MgZr2Rh5B2 (P4/mbm, No. 127) was studied in DFT-r2SCAN, where its interband ε2 (0.5 eV) equals 41, its interband ε2 (0.75 eV) equals 30, its interband ε2 (1 eV) equals 27, its interband ε2 (1.25 eV) equals 35, its interband ε2 (1.5 eV) equals 32 and its interband ε2 (2 eV) equals 20.
C2H9N5O7 (P-1) was studied in r²SCAN+rVV10, where its electron density of states mass equals 14 m_e, its effective density of conduction states at 300 K equals 1.4e+21 per cm³, its distance to the next conduction band equals 0.01 eV, its hole mass equals 2.7 m_e, its hole density of states mass equals 3.2 m_e and its effective density of valence states at 300 K equals 1.5e+20 per cm³.
Within DFT-r2SCAN, LiBa3RuIrO9 (P6_3mc, No. 186) is found to have a hole mass (in the ab plane) of 7.8 m_e and a hole mass (along c) of 1.7 m_e.
MgIn7 (Fm-3m, No. 225) was studied in DFT-r2SCAN (remark: metallic, and in good metals electrons carry most of the heat), where its electronic thermal conductivity by Wiedemann Franz at 300 K equals 57 W/(m K), its bulk over shear modulus equals 5.95, its longitudinal sound speed equals 2.81 km/s, its transverse sound speed equals 1.04 km/s, its mean sound speed equals 1.18 km/s, its Debye temperature equals 120 K and its minimum lattice thermal conductivity equals 0.32 W/(m K).
Au4In (P21/c) was studied in DFT-r2SCAN, where its electrons per atom (filled shells, Au 5d) equals 9.7, its band centre from the Fermi level (filled shells, Au 5d) equals -4.44 eV, its electrons per atom (filled shells, In 5s) equals 1.5, its band centre from the Fermi level (filled shells, In 5s) equals -5.51 eV, its electrons per atom (filled shells, In 5p) equals 2.1 and its band centre from the Fermi level (filled shells, In 5p) equals -3.83 eV.
CrCo2Pd6 (Fmmm, No. 69) was studied in DFT-r2SCAN, where its formation energy equals -0.07 eV per atom.
Ba2Rh2Sb (C2/c, No. 15) was studied in r²SCAN+rVV10, where its colour CIELAB (L*) equals 76, its colour CIELAB (a*) equals -1, its colour CIELAB (b*) equals 5 and its colour CIELAB (C*) equals 5.
Y6GaSe5 (C2/m, No. 12) was studied in DFT-r2SCAN, where its reflectance (450 nm) equals 30 %, its reflectance (550 nm) equals 29 %, its reflectance (633 nm) equals 32 % and its reflectance (650 nm) equals 33 %.
Cs2BaP2O7 (P21/c) was studied in r²SCAN+SOC, where its valence spin splitting equals 0.00 meV, its valence spin splitting coefficient α equals 0.00 eV Å, its conduction spin splitting equals 0.00 meV and its conduction spin splitting coefficient α equals 0.00 eV Å.
VCr7 (I4/mmm) was studied in DFT-r2SCAN (remark: metallic, and in good metals electrons carry most of the heat), where its bulk over shear modulus equals 1.14, its longitudinal sound speed equals 6.16 km/s, its transverse sound speed equals 3.92 km/s, its mean sound speed equals 4.31 km/s, its Debye temperature equals 546 K and its minimum lattice thermal conductivity equals 1.4 W/(m K).
InSb2S4I (C2/m) was studied in r²SCAN+rVV10, where its electrons per atom (filled shells, In 5s) equals 0.9, its band centre from the valence band top (filled shells, In 5s) equals -6.75 eV, its electrons per atom (filled shells, In 5p) equals 1.6, its electrons per atom (filled shells, Sb 5s) equals 1.9, its band centre from the valence band top (filled shells, Sb 5s) equals -8.28 eV and its electrons per atom (filled shells, Sb 5p) equals 2.3.
Within DFT-r2SCAN, NbPd8Zn2 (C2/m, No. 12) is found to have a unscreened plasma energy of free electrons of 3.27 eV, a least unscreened plasma energy over polarisations of 2.87 eV, a plasmonic quality −ε1/ε2 at 633 nm of 0.05, a sunlight absorbed by an opaque piece of 36 %, a daylight through a 10 nm film of 13 % and a width of hyperbolic range of 0.00 eV.
KSbOSe (Cc, No. 9) was studied in r²SCAN+rVV10, where its electron density of states mass equals 0.66 m_e, its effective density of conduction states at 300 K equals 1.3e+19 per cm³, its distance to the next conduction band equals 0.43 eV, its hole mass equals 1.1 m_e, its hole density of states mass equals 2.4 m_e and its effective density of valence states at 300 K equals 9.5e+19 per cm³.
Ag2Al2GeS6 (C2/m, No. 12) was studied in DFT-r2SCAN, where its electrons per atom (filled shells, S 3p) equals 4.7 and its band centre from the valence band top (filled shells, S 3p) equals -2.53 eV.
LuMn6Ge6 (P6/mmm, No. 191) was studied in DFT-r2SCAN, where its resistivity times mean free path along worst axis equals 93.4 ×10⁻¹⁶ Ω m².
Within GW (G₀W₀@r²SCAN), Mg2C3 (C2/m, No. 12) is found to have a computed least direct gap of 3.59 eV, a quasiparticle weight at valence top of 0.77 and a quasiparticle weight at conduction bottom of 0.80.
Within DFT-r2SCAN, MgPd14As (Amm2, No. 38) is found to have a resistivity times mean free path along worst axis of 16.2 ×10⁻¹⁶ Ω m².
Fe2Pt9Zn (P4/mmm) was studied in DFT-r2SCAN, where its mean Bader charge (Fe) equals 1.06 e, its mean Bader charge (Pt) equals -0.32 e and its mean Bader charge (Zn) equals 0.79 e.
Nb6Mo5Cu (Immm, No. 71) was studied in DFT-r2SCAN, where its electrons per atom (filled shells, Nb 4d) equals 4.2, its band centre from the Fermi level (filled shells, Nb 4d) equals -2.23 eV, its electrons per atom (filled shells, Mo 4d) equals 5.3, its band centre from the Fermi level (filled shells, Mo 4d) equals -2.10 eV, its electrons per atom (filled shells, Cu 3d) equals 9.6 and its band centre from the Fermi level (filled shells, Cu 3d) equals -3.34 eV.
Within DFT-r2SCAN, LaRhP (P2_13, No. 198) (remark: metallic, and in good metals electrons carry most of the heat) is found to have a bulk over shear modulus of 4.48, a longitudinal sound speed of 4.59 km/s, a transverse sound speed of 1.90 km/s, a mean sound speed of 2.15 km/s, a Debye temperature of 233 K and a minimum lattice thermal conductivity of 0.62 W/(m K).
Within DFT-r2SCAN, TbRhIn (P-62m, No. 189) is found to have an interband ε2 (0.5 eV) of 103, an interband ε2 (0.75 eV) of 66, an interband ε2 (1 eV) of 33, an interband ε2 (1.25 eV) of 27, an interband ε2 (1.5 eV) of 18 and an interband ε2 (2 eV) of 14.
Within DFT-r2SCAN, Zr2NiRuBi2 (I-42d, No. 122) is found to have a gap slope with pressure of -1.4 meV/GPa, a computed gap slope with log volume of 0.18 eV, a computed least direct gap slope with log volume of 0.19 eV and a hydrostatic bulk modulus of 127 GPa.
Within r²SCAN+U, Mg6NiMnO8 (P4/mmm) is found to have a shear modulus of 118 GPa, a Young's modulus of 288 GPa, a Poisson ratio of 0.22, a density of 4.22 g/cm³, a hydrostatic bulk modulus of 169 GPa and a universal anisotropy index of 0.09.
ZrMnGa2 (P4/mmm, No. 123) was studied in DFT-r2SCAN, where its nearest neighbours (Mn–Ga) equals 2.86 Å and its nearest neighbours (Zr–Ga) equals 2.86 Å.
CrZn6 (Fm-3m, No. 225) was studied in DFT-r2SCAN, where its shear modulus equals 49.4 GPa, its Young's modulus equals 124 GPa, its Poisson ratio equals 0.25, its density equals 6.90 g/cm³, its hydrostatic bulk modulus equals 83.6 GPa and its universal anisotropy index equals 0.71.
Within r²SCAN+rVV10, Se (Cc, No. 9) is found to have a nearest neighbours (Se–Se) of 2.29 Å.
SrCa15 (P4/mmm) was studied in DFT-r2SCAN, where its bulk modulus equals 17 GPa.
Cu(O2)F3 (P2/m, No. 10) was studied in r²SCAN+rVV10, where its hole mass (along [101]) equals 5.8 m_e and its hole mass (along b) equals 8.6 m_e.
MnCo4In (F-43m, No. 216) was studied in DFT-r2SCAN, where its plasma frequency equals 5.90 eV, its rms Fermi velocity equals 4.42 ×10⁵ m/s, its resistivity times mean free path equals 8.13 ×10⁻¹⁶ Ω m² and its spin polarisation of current equals 54 %.
Ta3B2 (P4/mbm) was studied in DFT-r2SCAN, where its electrons per atom (filled shells, Ta 5d) equals 3.9, its band centre from the Fermi level (filled shells, Ta 5d) equals -2.66 eV, its electrons per atom (filled shells, B 2p) equals 2.6 and its band centre from the Fermi level (filled shells, B 2p) equals -3.70 eV.
CaAg2Si2 (I4/mmm, No. 139) was studied in DFT-r2SCAN, where its volume equals 19.1 Å³ per atom.
Within DFT-r2SCAN, YVO4 (P4/nbm, No. 125) is found to have a field gradient Vzz (O) of -4.00 ×10²¹ V/m², a field gradient's asymmetry (O) of 0.68, a quadrupole coupling size (O) of 2.48 MHz and a highest NQR line (O) of 0.691 MHz.